## cubic RuAl (Pm-3m, No. 221), freestanding 1.04 nm (100) film, 7 atomic layers, Al-terminated on both sides, ordered Cl adlayer of 5.6 atoms/nm² on the top surface, T = 300 K, transport along [010], projected onto atomic spheres
r²SCAN results
G_layer/G_total (ballistic, layer 6 from the top, Ru): 17.8 %
G_layer/G_total (ballistic, layer 7 from the top, Al): 1.1 %

## cubic Al3Sc (Pm-3m, No. 221), freestanding 1.18 nm (111) film, 5 atomic layers thick, top surface covered by an ordered oxygen overlayer at 3.5 atoms nm⁻², T = 300 K, current ∥ [10-1], from atomic-sphere projections
r²SCAN results
fraction of the ballistic conductance carried by the adsorbed O atoms: 2.1 %
fraction of the ballistic conductance carried by layer 1 from the top (Al/Sc): 17.8 %
fraction of the ballistic conductance carried by layer 2 from the top (Al/Sc): 18.0 %
fraction of the ballistic conductance carried by layer 3 from the top (Al/Sc): 17.1 %
fraction of the ballistic conductance carried by layer 4 from the top (Al/Sc): 22.9 %
fraction of the ballistic conductance carried by layer 5 from the top (Al/Sc): 22.1 %

## tetragonal CuAl2 (I4/mcm, No. 140), freestanding 1.84 nm (110) film, ordered oxygen adsorption at 4.9 atoms/nm² on the upper face of a slab of 17 atomic planes, each side ending in Al initially 1.35 Å from the Al plane beneath, conduction along [001] at 300 K, decomposed by atomic-sphere weights
r²SCAN results
G_layer/G_total (ballistic, layer 12 from the top, Al): 2.8 %
G_layer/G_total (ballistic, layer 13 from the top, Al): 5.6 %
G_layer/G_total (ballistic, layer 14 from the top, Al): 2.4 %
G_layer/G_total (ballistic, layer 15 from the top, Cu): 13.3 %
G_layer/G_total (ballistic, layer 16 from the top, Al): 2.3 %
G_layer/G_total (ballistic, layer 17 from the top, Al): 5.8 %

## NiAl (Pm-3m), free-standing 1.82 nm thick (110) film, 9 atomic layers, with 8.6 N atoms/nm² adsorbed in an ordered layer on the top face, 300 K, current along [001], by projection on atomic spheres
r²SCAN results
remark: the adsorbed layer is unstable against desorbing as molecules
fraction of the ballistic conductance carried by the adsorbed N atoms: 4.0 %
fraction of the ballistic conductance carried by layer 1 from the top (Al/Ni): 11.2 %
fraction of the ballistic conductance carried by layer 2 from the top (Al/Ni): 9.4 %
fraction of the ballistic conductance carried by layer 3 from the top (Al/Ni): 9.2 %
fraction of the ballistic conductance carried by layer 4 from the top (Al/Ni): 10.0 %
fraction of the ballistic conductance carried by layer 5 from the top (Al/Ni): 10.1 %

## cubic CoSi2 (Fm-3m, No. 225), freestanding 1.84 nm (111) film, 18 atomic layers, Si termination top and bottom, bulk-truncated d12(Si–Co) = 0.77 Å, ordered N adatoms (8.2 nm⁻²) on the top face only, 300 K, I ∥ [10-1], site-projected within atomic spheres
r²SCAN results
remark: the adsorbed layer is unstable against desorbing as molecules
G_layer/G_total (ballistic, layer 18 from the top, Si): 3.4 %

## tetragonal MoSi2 (I4/mmm, No. 139), freestanding 1.81 nm (110) film, 8 atomic layers thick, top surface covered by an ordered nitrogen overlayer at 5.6 atoms nm⁻², T = 300 K, current ∥ [1-1-1], from atomic-sphere projections
r²SCAN results
fraction of the ballistic conductance carried by layer 6 from the top (Mo/Si): 7.0 %
fraction of the ballistic conductance carried by layer 7 from the top (Mo/Si): 8.8 %
fraction of the ballistic conductance carried by layer 8 from the top (Mo/Si): 40.4 %

## hexagonal MoP (P-6m2, No. 187), freestanding 3.98 nm (0001) film, thickness 25 atomic layers, two Mo-terminated surfaces, T = 300 K, I ∥ [11-20], resolved by atomic-sphere weights
r²SCAN results
G_layer/G_total (ballistic, layer 1 from the top, Mo): 8.4 %
G_layer/G_total (ballistic, layer 2 from the top, P): 0.3 %
G_layer/G_total (ballistic, layer 3 from the top, Mo): 9.4 %
G_layer/G_total (ballistic, layer 4 from the top, P): 0.5 %
G_layer/G_total (ballistic, layer 5 from the top, Mo): 7.0 %
G_layer/G_total (ballistic, layer 6 from the top, P): 0.5 %

## cubic Al (Fm-3m, No. 225), freestanding NW (wire axis ∥ [100], D = 1.27 nm), 32 atoms per unit cell, T = 300 K, transport along the wire axis, projected onto atomic spheres
r²SCAN results
relative contribution of under-coordinated atoms to the ballistic conductance: 68.0 %